Simulation summary

- Ag(111) on RhSi(110) (FeSi structure): r2SCAN+rVV10 reversible work per unit area to separate the interface into two free surfaces 2.22 J m⁻², W_adh (upper limit 2 × metal surface energy) 2.22 J m⁻², contact angle (CA) 38 degrees, vertical distance across the interface 1.86 angstrom
- tetragonal TmOI (001) grown on orthorhombic La2TiO5 (100): r2SCAN+rVV10 work per unit area to separate the interface into two free surfaces 0.42 J m⁻², minimum distance across the interface d_min 3.34 angstrom, interfacial dipole shift 0.31 eV
- tetragonal ZnCN2 (110) grown on orthorhombic LaYO3 (100): r2SCAN+rVV10 work per unit area to separate the interface into two free surfaces 1.10 J m⁻², minimum distance across the interface d_min 1.94 angstrom, interfacial dipole shift 1.27 eV
- β-Mo2N (001) grown on tetragonal PrOBr (001): r2SCAN+rVV10 (remark: this method failed a lab check: work of separation) work per unit area to separate the interface into two free surfaces 0.58 J m⁻²